Simulation summary

Formula; Symmetry; System; Method; Remark; Result
CoNiCr4S8; I-4m2; neutral H interstitial, 28-atom cell; HSE06; doubtful; "total magnetization of the cell 15 μ_B; maximum site-projected spin moment 2.932 μ_B"
Sn3PtS6Se2; P3m1; Sb substituting for Se (next to 3 Pt), 1 in 6; r²SCAN; doubtful; "total magnetization of the cell 0.125 μ_B; maximum site-projected spin moment 0.021 μ_B"
orthorhombic iron nickel tin oxide FeNiSnO4; Imma, orthorhombic; Ni_Sn^{×}, 28-site supercell; r²SCAN; doubtful: the run may have ended in a false, metastable or unconverged electronic or spin state; total magnetization of the cell 12 μ_B
tetragonal barium molybdate; -; Na_Ba, 1 out of 4; PBE0; -; total magnetization of the cell 1 μ_B